DFT results

1. wurtzite-type AlN with calcium substituted on 16.7% and silicon on 16.7% of the cation sites, (0001) film, +3% biaxial strain, one Al32Ca8Si8N48 SQS: r²SCAN+rVV10 (remark: not checked against measurements) open-circuit LA velocity along c, v_L^D 9.46 km/s